First-principles data

Task: estimate the ωB97M-V//ωB97X-D3(BJ) result for the gas-phase dissociative electron attachment e⁻ + HfCl4(C2H4) → HfCl4⁻ + C2H4 (remark: not checked against measurements).
Answer: thermochemical onset at 0 K -0.97 eV

Q: What does ωB97M-V//ωB97X-D3(BJ) give for the gas-phase dissociative ionization e⁻ + RhCp(NCMe) → RhCp⁺ + MeCN + 2 e⁻ (NCMe: acetonitrile) (remark: not checked against measurements)?
A: The thermochemical onset at 0 K is 7.54 eV.

Q: What does B2GP-PLYP-D3(BJ)//ωB97X-D3(BJ) give for the gas-phase dissociative electron attachment e⁻ + YO(OH) → YO⁻ + OH (remark: not checked against measurements)?
A: The thermochemical onset at 0 K is 3.30 eV.

Q: What does CCSD(T)//ωB97X-D3(BJ) give for the gas-phase ion-pair formation e⁻ + SnH(OMe)2 → Sn(OMe)2⁺ (rearranged) + H⁻ + e⁻ (remark: not checked against measurements)?
A: The thermochemical onset at 0 K is 8.58 eV.

Q: What does PBE0-D3(BJ)//ωB97X-D3(BJ) give for the dissociative attachment process e + LaBr₃ → Br + LaBr₂⁻ in the gas phase (remark: not checked against measurements)?
A: The thermochemical onset at 0 K is 3.42 eV.

Task: estimate the ωB97M-V//ωB97X-D3(BJ) result for the gas-phase dissociative electron attachment e⁻ + TiCl2I → TiCl2 + I⁻ (remark: not checked against measurements).
Answer: thermochemical onset at 0 K -0.12 eV

Task: estimate the PBE0-D3(BJ)//ωB97X-D3(BJ) result for the gas-phase ion-pair formation e⁻ + ZrCl3(NHMe) → ZrCl3⁻ + NHMe⁺ (rearranged) + e⁻ (remark: not checked against measurements; a ground state's spin is unsure).
Answer: thermochemical onset at 0 K 8.74 eV

Task: estimate the r²SCAN-D4//ωB97X-D3(BJ) result for dissociative electron attachment to gas-phase La(NH₂) giving NH₂⁻ and La (remark: not checked against measurements; an atom's spin-orbit lowering may be too small).
Answer: thermochemical onset at 0 K 3.29 eV

Q: What does B2GP-PLYP-D3(BJ)//ωB97X-D3(BJ) give for the gas-phase dissociative electron attachment e⁻ + GeH2(iBu) → GeH2 + iBu⁻ (remark: not checked against measurements)?
A: The thermochemical onset at 0 K is 2.11 eV.

Q: What does PBE0-D3(BJ)//ωB97X-D3(BJ) give for the gas-phase ion-pair formation e⁻ + Si(CH2tBu)Cl3 → Si(CH2tBu)Cl2⁺ + Cl⁻ + e⁻ (remark: not checked against measurements)?
A: The thermochemical onset at 0 K is 7.98 eV.

Q: What does CCSD(T)//ωB97X-D3(BJ) give for the gas-phase dissociative electron attachment e⁻ + GaMe3(PH3) → GaMe2(PH3)⁻ + CH3 (remark: not checked against measurements)?
A: The thermochemical onset at 0 K is 2.41 eV.

Q: What does PBE0-D3(BJ)//ωB97X-D3(BJ) give for the process e⁻ + TeCl(NCO) → TeCl + NCO⁻ (dissociative attachment, gas phase) (remark: not checked against measurements)?
A: The thermochemical onset at 0 K is -0.93 eV.

Task: estimate the B2GP-PLYP-D3(BJ)//ωB97X-D3(BJ) result for dissociative electron capture by gaseous RuBr(CO)₃ to form the RuBr(CO)₂⁻ anion and neutral CO (remark: not checked against measurements).
Answer: thermochemical onset at 0 K -1.86 eV

Task: estimate the r²SCAN-D4//ωB97X-D3(BJ) result for the gas-phase dissociative electron attachment e⁻ + Si(nBu)Cl2 → Si(nBu)Cl⁻ + Cl (remark: not checked against measurements).
Answer: thermochemical onset at 0 K 2.62 eV

Task: estimate the ωB97M-V//ωB97X-D3(BJ) result for the gas-phase dissociative ionization e⁻ + InHMe2 → InMe2 + H⁺ + 2 e⁻ (remark: not checked against measurements).
Answer: thermochemical onset at 0 K 16.50 eV

Q: What does r²SCAN-D4//ωB97X-D3(BJ) give for the gas-phase ion-pair formation e⁻ + EtOH → C2H5⁺ + OH⁻ + e⁻ (parent molecule: ethanol) (remark: not checked against measurements)?
A: The thermochemical onset at 0 K is 10.35 eV.